DFT results

non-crystalline InGaZnO$_4$ formed by cooling at 3 kelvin per picosecond, O atom (neighbours Ga at 1.80 Å (which has 3 O), Ga at 1.83 Å (4 O), Zn at 2.01 Å (4 O); 2.52 Å from the defect) at an O vacancy (charge +1; the missing O was bonded to 3 Ga; nearest metals Ga at 1.9 Å, Ga at 1.9 Å, Ga at 2.2 Å, Ga at 2.9 Å and Zn at 3.4 Å) | r2SCAN (remark: a learned potential made the glass; this form is never the stable one in HSE06) | s-orbital spin population in the atom's PAW sphere 0.005 electrons | spin-up minus spin-down p occupancy of the atom's PAW sphere 0.064 electrons